First-principles data

Sc4Rh7As6 (space group Im-3m) was studied in r²SCAN, where its r2SCAN logarithmically averaged phonon energy ħω_log equals 16.0 meV, its clean-limit London penetration depth (r2SCAN) equals 82 nm, its ξ_clean (r²SCAN) equals 498 nm and its r2SCAN product λ⟨ω²⟩ of EPC constant and mean square phonon frequency equals 148 meV².

Within r²SCAN, titanium gallium germanide (TiGaGe) (space group Cmcm) is found to have a r2SCAN logarithmically averaged phonon energy ħω_log of 19.2 meV, a clean-limit London penetration depth (r2SCAN) of 51 nm, a ξ_clean (r²SCAN) of 1131 nm and a λ⟨ω²⟩ of 209.8 meV².